When RhRuBa₂Ge₂ (space group P4̄m2) (+0.5% uniaxial strain parallel to [100]) is calculated with SCAN+rVV10, the average DOS within approximately ±0.2 eV of the Fermi level is 0.551 states/eV per atom, the strain energy E_s is 0.107 meV/atom and the tension-positive uniaxial stress is 0.569 GPa. When Ru2Pt (space group P-6m2) is calculated with HSEsol, the average DOS within approximately ±0.2 eV of the Fermi level is 0.754 states/eV per atom. When AgIrHfSc (space group F4̄3m) is calculated with HSE06, the average DOS within approximately ±0.2 eV of the Fermi level is 0.573 states/eV per atom, the average v_F is 4.509 10⁵ m/s, the G_Hill is 45.85 GPa, the Young's modulus (Voigt–Reuss–Hill average) is 125.0 GPa, the second-order elastic constant C11 is 194.8 GPa and the second-order elastic constant C12 is 131.8 GPa. When Pd₂MgCa₂ (space group Immm) ((001)-plane biaxial strain: +1.6%) is calculated with PBEsol, the average DOS within approximately ±0.2 eV of the Fermi level is 0.422 states/eV per atom, the strain energy E_s is 4.214 meV/atom and the average in-plane normal stress (+ tensile, − compressive) is 1.858 GPa. We ran vdW-DF-cx on ordered Nb₂CSe₀.₅S₀.₅Te (space group Cm) and found that its average DOS within approximately ±0.2 eV of the Fermi level is 0.173 states/eV per atom. We ran r2SCAN on NbHfC₂ (space group R3̄m) ((112̄0)-plane biaxial strain: +2%) (remark: doubtful: the average over energy may be far from the value at the Fermi level itself, and can even change the other way) and found that its average DOS within approximately ±0.2 eV of the Fermi level is 0.319 states/eV per atom. When SnSc₂Se (space group R3̄m) is calculated with LDA, the average DOS within approximately ±0.2 eV of the Fermi level is 0.703 states/eV per atom, the average v_F is 2.748 10⁵ m/s, the G_Hill is 19.49 GPa, the Young's modulus (Voigt–Reuss–Hill average) is 54.23 GPa, the second-order elastic constant C11 is 99.12 GPa and the second-order elastic constant C12 is 61.85 GPa. When gamma-molybdenum monocarbide (space group P6̄m2) ((0001)-plane biaxial strain: +1%) is calculated with PBEsol, the average DOS within approximately ±0.2 eV of the Fermi level is 0.215 states/eV per atom, the average v_F is 5.713 10⁵ m/s, the strain energy E_s is 4.914 meV/atom and the average in-plane normal stress (+ tensile, − compressive) is 7.629 GPa. When GaAgNiSr (space group R3m) is calculated with PBEsol, the average DOS within approximately ±0.2 eV of the Fermi level is 0.539 states/eV per atom and the average v_F is 5.853 10⁵ m/s. When VTa₅ (space group P3̄m1) is calculated with HSE06 (remark: doubtful), the average DOS within approximately ±0.2 eV of the Fermi level is 1.133 states/eV per atom. We ran PBEsol on AlHf4N4 (space group I4/m) (at 4 GPa) and found that its average DOS within approximately ±0.2 eV of the Fermi level is 0.402 states/eV per atom. We ran HSE06 on Pd2AgGa (space group P4/mmm) and found that its average DOS within approximately ±0.2 eV of the Fermi level is 0.239 states/eV per atom and its average v_F is 10.55 10⁵ m/s. We ran WC on ZrLiSe₂ (space group P3̄m1) (+1.5% uniaxial strain parallel to [0001]) and found that its average DOS within approximately ±0.2 eV of the Fermi level is 0.416 states/eV per atom and its average v_F is 5.056 10⁵ m/s. When beta-molybdenum digermanide (+1.6% uniaxial strain parallel to [001]) is calculated with PBEsol, the average DOS within approximately ±0.2 eV of the Fermi level is 0.276 states/eV per atom, the average v_F is 3.960 10⁵ m/s, the strain energy E_s is 3.634 meV/atom and the tension-positive uniaxial stress is 4.753 GPa. When MnInP (space group P4/nmm) is calculated with HSE06, the average DOS within approximately ±0.2 eV of the Fermi level is 0.497 states/eV per atom. When delta′-dititanium nitride (space group I4₁/amd) ((001)-plane biaxial strain: -1%) is calculated with r2SCAN, the average DOS within approximately ±0.2 eV of the Fermi level is 0.398 states/eV per atom, the strain energy E_s is 3.826 meV/atom and the average in-plane normal stress (+ tensile, − compressive) is -5.071 GPa. When CdKCs₂F₆ (space group C2/m) is calculated with r2SCAN (remark: doubtful), the average DOS within approximately ±0.2 eV of the Fermi level is 0.929 states/eV per atom, the G_Hill is 14.84 GPa, the Young's modulus (Voigt–Reuss–Hill average) is 38.99 GPa, the Poisson's ratio ν_H in the Hill approximation is 0.314, the polycrystalline longitudinal sound velocity is 3.522 km s⁻¹ and the speed of sound (shear waves, polycrystal) is 1.836 km s⁻¹. We ran LDA on rock-salt GaTe (space group Fm-3m) and found that its average DOS within approximately ±0.2 eV of the Fermi level is 0.379 states/eV per atom and its average v_F is 12.01 10⁵ m/s. We ran r2SCAN on La2AgAuIn2Ga4 (space group C2) (+0.8% biaxial strain in the (001) plane) and found that its average DOS within approximately ±0.2 eV of the Fermi level is 0.284 states/eV per atom, its strain energy E_s is 1.435 meV/atom and its average in-plane normal stress (+ tensile, − compressive) is 1.139 GPa. When MAX-phase GaTi₂N is calculated with HSE06, the average DOS within approximately ±0.2 eV of the Fermi level is 0.325 states/eV per atom. We ran r2SCAN on rutile-type ruthenia ((001)-plane biaxial strain: -2.25%) and found that its average DOS within approximately ±0.2 eV of the Fermi level is 0.473 states/eV per atom, its strain energy E_s is 15.45 meV/atom and its average in-plane normal stress (+ tensile, − compressive) is -11.02 GPa. When L10 IrV is calculated with rMS-RPBEl, the average DOS within approximately ±0.2 eV of the Fermi level is 1.037 states/eV per atom and the average v_F is 4.576 10⁵ m/s. When AlGaZn₃ (space group P6₃mc) is calculated with HSE06 (remark: doubtful: the k-mesh, or the interpolation on it, may be too coarse), the average DOS within approximately ±0.2 eV of the Fermi level is 0.255 states/eV per atom. We ran HSE06 on ScRh3B2 (space group P6/mmm) (+4.5% shear strain between [0001] and [1-100]) and found that its average DOS within approximately ±0.2 eV of the Fermi level is 0.286 states/eV per atom, its strain energy E_s is 9.965 meV/atom and its τ is 5.701 GPa.